First-principles data

| Compound | Symmetry | Case | Theory | Remark | Calculated Eg [eV] | observed |
|---|---|---|---|---|---|---|
| orthorhombic GaCu3TiTa | #38 | - | GGA-PBEsol | doubtful: it relaxed to a cell whose proportions differ from the given one's by over 8% | 0.00 | - |
| IrNi3 | P4/mmm | (110) surface, 11.0 Å film | HISS | - | 0.00 | - |
| monoclinic SnCl2 | #12 | 2D sheet, 1 layer | HSE | - | 3.14 | bulk SnCl2 (Pnma): band gap = 3.9 eV |
| tetragonal SnTi2 | #139 | (001) surface plane, 4.5 Å film | HSE | - | 0.00 | - |
| K5PdAgO2 | P4/mmm | - | HSE | - | 1.01 | - |
| orthorhombic Ga2Al2InSb5 | #44 | - | HSE | - | 1.03 | - |
| orthorhombic NiCoTi2Si2 | #26 | (010) surface plane, 20.7 Å film | HISS | - | 0.00 | - |
| NbPdGa | I4mm | (110) surface, 6.1 Å film | HSE | - | 0.00 | - |